Q: What does SevenNet-l3i5 (machine-learned potential) give for a neutral vacancy on the Pb sublattice (V_Pb) in matlockite (PbFCl) (24-site supercell, all Δμ = 0 relative to the elemental phases)?
A: The defect formation energy is 5.23 eV.

Q: What does LDA give for a neutral vacancy on the Se sublattice (V_Se) in sphalerite-type cadmium selenide (32-atom cell, Se-rich growth conditions)?
A: The defect formation energy is 2.82 eV.

Task: estimate the PET-OMat-S (machine-learned potential) result for a neutral Sn-on-Si antisite (Sn_Si) in ordered Sn₀.₅Si₀.₅O₂ in #113 (24-site supercell, all Δμ = 0 relative to the elemental phases).
Answer: defect formation energy 3.31 eV

Task: estimate the SevenNet-0 (machine-learned potential) result for neutral H in an interstitial position (Hᵢ) in hcp yttrium in #194 (36-site supercell, all Δμ = 0 relative to the elemental phases).
Answer: defect formation energy -1.01 eV

Q: What does PET-OMat-S (machine-learned potential) give for a neutral Zn-on-Mg antisite (Zn_Mg) (site 2 of 3) in ordered Mg₀.₇₅Cd₀.₁₂₅Zn₀.₁₂₅O in #123 (32-site supercell, all Δμ = 0 relative to the elemental phases)?
A: The defect formation energy is 2.76 eV.

Task: estimate the r2SCAN result for a neutral C interstitial in Ti3TaSi8 in Cm (24-atom cell, from the pure elements).
Answer: defect formation energy 2.47 eV

Task: estimate the BLYP result for a neutral Hf-on-Ge antisite (Hf_Ge) (site 2 of 2) in ordered Hf₀.₅Zr₀.₅GeO₄ in #82 (24-site supercell, all Δμ = 0 relative to the elemental phases) (remark: doubtful: it includes the strain energy of another functional's geometry).
Answer: defect formation energy -5.59 eV

Task: estimate the PET-OMat-S (machine-learned potential) result for a neutral S-on-Sn antisite (S_Sn) in SnHfTe₃S in #6 (24-site supercell, all Δμ = 0 relative to the elemental phases) (remark: doubtful: it includes the strain energy of another functional's geometry).
Answer: defect formation energy 1.22 eV

Task: estimate the PBE result for a neutral Pd-on-Pt antisite (Pd_Pt) in PtPdNi₂ intermetallic in #47 (32-site supercell, all Δμ = 0 relative to the elemental phases).
Answer: defect formation energy 0.27 eV

Task: estimate the PBEsol result for a neutral Nb vacancy (next to 4 S and 3 Se) in a sheet of PdNb2S3Se3 (27-atom cell, from the pure elements).
Answer: defect formation energy 5.62 eV

Task: estimate the PBEsol result for a neutral vacancy on the Pt sublattice (V_Pt) in FeCo₂PtNi₄ intermetallic in #115 (32-site supercell, all Δμ = 0 relative to the elemental phases).
Answer: defect formation energy 2.18 eV

Q: What does PET-MAD-S 1.6+D3(BJ) (machine-learned potential) give for a neutral S-on-Se antisite (S_Se) (site 7 of 7) in ordered W₀.₇₅Mo₀.₂₅S₀.₂₅Se₁.₇₅ in #156 (36-site supercell, all Δμ = 0 relative to the elemental phases)?
A: The defect formation energy is -0.49 eV.